Computed values

HSE06 on r2SCAN geometries gives 4H-SiC (P63mc) with S on 2.78% of the C sites (1.3×10²¹ cm⁻³) (periodic array of neutral dopants, site beside 4 Si (hexagonal), at the undoped r2SCAN lattice, site symmetry m, no spin-orbit coupling) (remark: not checked against measurements; another form is close in energy, and other methods may prefer it; the conduction band edge is ill-defined) a doping-induced shift of the lowest level of the split conduction band edge of -0.940 eV, a spectral weight of the lowest level of the split conduction band edge of 29 %, a doping-induced shift of the second-lowest level of the split conduction band edge of -0.073 eV, an unfolded spectral weight of the second-lowest component of the split conduction band minimum of 47 %, a doping-induced shift of the third-lowest sublevel of the split conduction band edge of 0.422 eV and a spectral weight of the third-lowest CBM-derived level of 20 %. r²SCAN predicts that InGaZnO4 (R3m) with Se on 11.1% of the Ga sites (1.4×10²¹ cm⁻³) (crystal with Ga and Zn in separate layers, periodic array of neutral dopants, at the undoped r2SCAN lattice, site symmetry m, no spin-orbit coupling) (remark: not checked against measurements; another form is close in energy, and other methods may prefer it) has a doping-induced energy shift of the lowest sublevel of the split minority-spin conduction band minimum of -1.840 eV, a spectral weight carried by the lowest level split from the bottom of the conduction band, for minority spin of 11 %, a shift of the second-lowest minority-spin CBM-derived level upon doping of 0.397 eV and a share of the conduction-band-edge spectral weight in its second-lowest split component (minority spin) of 76 %. r²SCAN gives F-43m GaSb containing 2.7×10²⁰ cm⁻³ of Se_Sb defects (1.56% of Sb sites) (neutral dopants in a periodic supercell, lattice constants fixed at the undoped r2SCAN+rVV10 values, without SOC) (remark: not checked against measurements) a doping-induced shift of the lowest level of the split conduction band edge of -0.240 eV, a spectral weight of the lowest level of the split conduction band edge of 50 %, a doping-induced shift of the second-lowest level of the split conduction band edge of 0.084 eV and an unfolded spectral weight of the second-lowest component of the split conduction band minimum of 43 %. LAK on r2SCAN geometries predicts that 4H-SiC:S (P63mc, 1.56% of Si sites, [S] = 7.6×10²⁰ cm⁻³) (ordered neutral dopants, h site next to 4 C, undoped-host r2SCAN lattice, site symmetry Cs, no SOC) (remark: not checked against measurements; another form is close in energy, and other methods may prefer it) has a doping-induced shift of the lowest level of the split conduction band edge of -0.214 eV, a spectral weight of the lowest level of the split conduction band edge of 10 %, a doping-induced shift of the second-lowest level of the split conduction band edge of -0.021 eV, an unfolded spectral weight of the second-lowest component of the split conduction band minimum of 50 %, a doping-induced shift of the third-lowest sublevel of the split conduction band edge of 0.065 eV and a spectral weight of the third-lowest CBM-derived level of 18 %. r2SCAN on r2SCAN+rVV10 geometries gives 2H-phase MoSe$_2$ (P63/mmc) with 1.56% Cl-for-Se substitution (dopant concentration 5.0×10²⁰ cm⁻³) (bulk, supercell with neutral dopants, fixed undoped r2SCAN+rVV10 lattice, Wyckoff site symmetry 3m, spin-orbit coupling omitted) (remark: not checked against measurements; another form is close in energy, and other methods may prefer it) a doping-induced shift of the lowest level of the split conduction band edge of -0.068 eV, a spectral weight of the lowest level of the split conduction band edge of 60 %, a doping-induced shift of the second-lowest level of the split conduction band edge of -0.010 eV and an unfolded spectral weight of the second-lowest component of the split conduction band minimum of 32 %. r²SCAN predicts that InAs (F-43m) with a substitutional chlorine concentration of 1.1×10²¹ cm⁻³ (6.25% of the arsenic sublattice) (periodic array of neutral dopants, at the undoped r2SCAN+rVV10 lattice, site symmetry mm2, no spin-orbit coupling) (remark: not checked against measurements; the host is distorted throughout the cell; the conduction band edge is ill-defined) has a doping-induced shift of the lowest level of the split conduction band edge of -1.943 eV, a spectral weight of the lowest level of the split conduction band edge of 7 %, a doping-induced shift of the second-lowest level of the split conduction band edge of -0.749 eV, an unfolded spectral weight of the second-lowest component of the split conduction band minimum of 23 %, a doping-induced shift of the third-lowest sublevel of the split conduction band edge of -0.118 eV and a spectral weight of the third-lowest CBM-derived level of 8 %. TASK on r2SCAN geometries predicts that F-43m InSb containing 2.3×10²⁰ cm⁻³ of C_Sb defects (1.56% of Sb sites) (neutral dopants in a periodic supercell, lattice constants fixed at the undoped r2SCAN+rVV10 values, without SOC) (remark: not checked against measurements) has a doping-induced shift of the lowest level of the split conduction band edge of -0.138 eV, a spectral weight of the lowest level of the split conduction band edge of 88 %, a doping-induced shift of the second-lowest level of the split conduction band edge of 0.597 eV and an unfolded spectral weight of the second-lowest component of the split conduction band minimum of 9 %. LAK on r2SCAN geometries predicts that InGaZnO$_4$ (R3m) with [Sb_Zn] = 4.9×10²⁰ cm⁻³ (4% of all Zn sites) (crystalline, separate Ga and Zn layers, periodic dopants (q = 0, site sym. m), undoped r2SCAN cell, w/o SOC) (remark: not checked against measurements) has a doping-induced shift of the lowest level of the split conduction band edge of -0.841 eV, a spectral weight of the lowest level of the split conduction band edge of 27 %, a doping-induced shift of the second-lowest level of the split conduction band edge of 0.242 eV and an unfolded spectral weight of the second-lowest component of the split conduction band minimum of 73 %. r²SCAN gives F-43m AlP containing 7.6×10²⁰ cm⁻³ of C_P defects (3.12% of P sites) (without spin-orbit coupling, periodic arrangement of neutral dopant atoms, undoped bulk r2SCAN cell dimensions) (remark: not checked against measurements) a doping-induced shift of the lowest level of the split conduction band edge of 0.035 eV, a spectral weight of the lowest level of the split conduction band edge of 66 %, a doping-induced shift of the second-lowest level of the split conduction band edge of 0.126 eV and an unfolded spectral weight of the second-lowest component of the split conduction band minimum of 33 %. r²SCAN predicts that In2O3 (Ia-3) with Se on 6.25% of the In sites (1.9×10²¹ cm⁻³) (periodic array of neutral dopants, site beside 6 O, at the undoped r2SCAN lattice, site symmetry 1, no spin-orbit coupling) (remark: not checked against measurements; another form is close in energy, and other methods may prefer it) has a doping-induced shift of the lowest level of the split conduction band edge of -1.401 eV, a spectral weight of the lowest level of the split conduction band edge of 20 %, a doping-induced shift of the second-lowest level of the split conduction band edge of 0.356 eV and an unfolded spectral weight of the second-lowest component of the split conduction band minimum of 66 %. HSE06 on r2SCAN geometries gives 4H-SiC (P63mc) with Cd on 6.25% of the C sites (3.0×10²¹ cm⁻³) (periodic array of neutral dopants, site beside 4 Si (hexagonal), at the undoped r2SCAN lattice, site symmetry 3m, no spin-orbit coupling) (remark: not checked against measurements; the structure may be peculiar to so small a cell; another form is close in energy, and other methods may prefer it; the conduction band edge is ill-defined) a doping-induced shift of the lowest level of the split conduction band edge of -2.753 eV, a spectral weight of the lowest level of the split conduction band edge of 14 %, a doping-induced shift of the second-lowest level of the split conduction band edge of 0.330 eV, an unfolded spectral weight of the second-lowest component of the split conduction band minimum of 51 %, a doping-induced shift of the third-lowest sublevel of the split conduction band edge of 0.410 eV and a spectral weight of the third-lowest CBM-derived level of 20 %. HSE06 on r2SCAN geometries predicts that 4H-SiC:Tl (P63mc, 1.56% of C sites, [Tl] = 7.6×10²⁰ cm⁻³) (r2SCAN cell dimensions of the dopant-free crystal, periodic neutral dopants, h site 4-fold coordinated by Si, local point group 3m, spin-orbit effects excluded) (remark: not checked against measurements; another form is close in energy, and other methods may prefer it) has a doping-induced energy shift of the lowest sublevel of the split minority-spin conduction band minimum of -0.140 eV, a spectral weight carried by the lowest level split from the bottom of the conduction band, for minority spin of 21 %, a shift of the second-lowest minority-spin CBM-derived level upon doping of 0.063 eV and a share of the conduction-band-edge spectral weight in its second-lowest split component (minority spin) of 72 %. TASK on r2SCAN geometries predicts that 4H-SiC (P63mc) with Te on 0.781% of the C sites (3.8×10²⁰ cm⁻³) (periodic array of neutral dopants, site beside 4 Si (hexagonal), at the undoped r2SCAN lattice, site symmetry m, no spin-orbit coupling) (remark: not checked against measurements; another form is close in energy, and other methods may prefer it) has a doping-induced shift of the lowest level of the split conduction band edge of -0.976 eV, a spectral weight of the lowest level of the split conduction band edge of 8 %, a doping-induced shift of the second-lowest level of the split conduction band edge of -0.021 eV and an unfolded spectral weight of the second-lowest component of the split conduction band minimum of 83 %. LAK on r2SCAN geometries predicts that heavily doped Ge (Fd-3m) with Mn substituting for 1.56% of the host atoms (6.8×10²⁰ cm⁻³) (periodic neutral impurities, r2SCAN lattice of the undoped host, spin-orbit coupling neglected, conduction band minimum taken at the L point) (remark: not checked against measurements; its carriers are neither clearly free nor bound) has a doping-induced energy shift of the lowest sublevel of the split minority-spin conduction band minimum of 0.033 eV, a spectral weight carried by the lowest level split from the bottom of the conduction band, for minority spin of 80 %, a shift of the second-lowest minority-spin CBM-derived level upon doping of 0.301 eV and a share of the conduction-band-edge spectral weight in its second-lowest split component (minority spin) of 10 %. HSE06 on r2SCAN geometries gives Si (Fd-3m) with Ti on 3.12% of the Si sites (1.5×10²¹ cm⁻³) (periodic array of neutral dopants, at the undoped r2SCAN lattice, no spin-orbit coupling) (remark: not checked against measurements) a doping-induced shift of the lowest level of the split conduction band edge of -0.120 eV, a spectral weight of the lowest level of the split conduction band edge of 66 %, a doping-induced shift of the second-lowest level of the split conduction band edge of 0.414 eV, an unfolded spectral weight of the second-lowest component of the split conduction band minimum of 7 %, a doping-induced shift of the third-lowest sublevel of the split conduction band edge of 0.754 eV and a spectral weight of the third-lowest CBM-derived level of 15 %. r²SCAN gives InAlP2 (P-4m2) with S on 3.12% of the P sites (6.8×10²⁰ cm⁻³) (ordered alloy, periodic array of neutral dopants, at the undoped r2SCAN lattice, no spin-orbit coupling) (remark: not checked against measurements) a doping-induced shift of the lowest level of the split conduction band edge of -0.116 eV, a spectral weight of the lowest level of the split conduction band edge of 43 %, a doping-induced shift of the second-lowest level of the split conduction band edge of 0.009 eV and an unfolded spectral weight of the second-lowest component of the split conduction band minimum of 50 %. HSE06 on r2SCAN+rVV10 geometries predicts that 2H-MoTe2 (P63/mmc) with Si on 2.08% of the Te sites (5.4×10²⁰ cm⁻³) (bulk layered crystal, periodic array of neutral dopants, at the undoped r2SCAN+rVV10 lattice, no spin-orbit coupling) (remark: not checked against measurements) has a doping-induced shift of the lowest level of the split conduction band edge of -0.007 eV, a spectral weight of the lowest level of the split conduction band edge of 82 %, a doping-induced shift of the second-lowest level of the split conduction band edge of 0.064 eV and an unfolded spectral weight of the second-lowest component of the split conduction band minimum of 9 %. r²SCAN predicts that ZnO (P63mc) with As on 2.78% of the Zn sites (1.2×10²¹ cm⁻³) (periodic array of neutral dopants, at the undoped r2SCAN lattice, site symmetry m, no spin-orbit coupling) (remark: not checked against measurements; another form is close in energy, and other methods may prefer it) has a doping-induced shift of the lowest level of the split conduction band edge of -1.123 eV, a spectral weight of the lowest level of the split conduction band edge of 17 %, a doping-induced shift of the second-lowest level of the split conduction band edge of 0.273 eV and an unfolded spectral weight of the second-lowest component of the split conduction band minimum of 76 %. TASK on r2SCAN geometries predicts that hexagonal wurtzite-phase CdSe, space group P6₃mc (No. 186), with In on 6.25% of the Cd sites (1.1×10^21 cm^-3) (neutral dopants in a periodic supercell, lattice constants fixed at the undoped r2SCAN+rVV10 values, without SOC) (remark: not checked against measurements) has a doping-induced shift of the lowest level of the split conduction band edge of -0.320 eV, a spectral weight of the lowest level of the split conduction band edge of 82 %, a doping-induced shift of the second-lowest level of the split conduction band edge of 0.685 eV and an unfolded spectral weight of the second-lowest component of the split conduction band minimum of 17 %. r2SCAN on r2SCAN+rVV10 geometries predicts that 2H-WSe2 (P63/mmc) with Si on 2.08% of the Se sites (6.7×10²⁰ cm⁻³) (bulk layered crystal, periodic array of neutral dopants, at the undoped r2SCAN+rVV10 lattice, no spin-orbit coupling) (remark: not checked against measurements) has a doping-induced shift of the lowest level of the split conduction band edge of -0.061 eV, a spectral weight of the lowest level of the split conduction band edge of 30 %, a doping-induced shift of the second-lowest level of the split conduction band edge of 0.038 eV and an unfolded spectral weight of the second-lowest component of the split conduction band minimum of 60 %.